When an O atom (bonded to 1 In, 1 Ga and 1 Zn; 3.62 Å from the defect) at an O vacancy holding one H (charge -1; as H on metal; the missing O was bonded to 1 In, 1 Ga and 2 Zn; nearest metals Zn at 1.9 Å, Ga at 1.9 Å, In at 2.3 Å, Zn at 2.4 Å and Ga at 3.5 Å) in amorphous InGaZnO4 of low density (5.53 g/cm³) is calculated with LAK on r2SCAN geometries (remark: such values missed their lab check; a learned potential made the glass; it may ionize in a larger cell; metals trap two of the electrons, and in HSE06 such forms are almost never as stable as charge +1), the quadrupole coupling C_Q of ¹⁷O is 4.89 MHz.